{"formula": "Na₅P₃O₁₀·6H₂O", "sg": "P1̄", "xc": "r²SCAN", "bulk modulus [GPa]": 36}
{"formula": "FeNi₈", "sg": "I4/mmm", "xc": "r²SCAN", "bulk modulus [GPa]": 219}
{"formula": "DyCuOSe", "sg": "P4/nmm", "xc": "r²SCAN", "bulk modulus [GPa]": 94}
{"formula": "AuGeTe", "sg": "Pca2₁", "xc": "r2SCAN+rVV10", "bulk modulus [GPa]": 82}